Calculations on an N atom (bonded to 2 H and N, and to Si of the surface) of intact adsorbed N2H4 on (101)-oriented α-cristobalite SiO2 with 4.9 × 10¹⁴ surface F atoms/cm² (coverage 0.61 × 10¹⁴ cm⁻²) with HSE06 ΔSCF on r2SCAN+rVV10 geometries (remark: its lab check passed, but had no case like this) yield an EB(N 1s) (adsorbate-free surface E_vac = 0, calibrated to one experimental line) of 408.06 eV.
Calculations on an N atom (in NO2; bonded to 2 O) of reacted HNO3 (split into NO2 (on Cu) and OH (on Cu)) on clean Cu(111) surface (coverage 1.14 × 10¹⁴ cm⁻²) with PBEsol ΔSCF on r2SCAN+rVV10 geometries (remark: other products may be lower) yield a N 1s binding energy (referenced to the Fermi level, calibrated to one measured line) of 400.65 eV.
Calculations on an N atom (in C6H14N; bonded to 2 C, and to Ti of the surface) of the adsorbed product of the step SiH3* → SiH2* + H* (earlier: SiH3(NiPr2) dissociates at its bond to NiPr2) on pristine (101) facet of anatase TiO2 (coverage 0.86 × 10¹⁴ cm⁻²) with HSE06 ΔSCF on r2SCAN+rVV10 geometries (remark: its lab check passed, but had no case like this; the product may have lower forms) yield an EB(N 1s) (adsorbate-free surface E_vac = 0, calibrated to one experimental line) of 402.75 eV.
With PBEsol ΔSCF on r2SCAN+rVV10 geometries, we obtain for a surface N atom (bonded to 2 Si, and to C and Mg of the adsorbate; 0.5 Å below the adsorbate-free surface's top heavy atom) beside reacted MgCp2 (split into C5H5Mg (on N and Si) and C5H5 (on Si)) on bare (0001) face of beta-Si3N4 (coverage 0.67 × 10¹⁴ cm⁻²) (remark: its lab check passed, but had no case like this; the surface is metastable, as it has a lower form; other products may be lower) an EB(N 1s) (adsorbate-free surface E_vac = 0, calibrated to one experimental line) of 403.72 eV and a N 1s relative binding energy (substrate line set to zero) of 0.91 eV.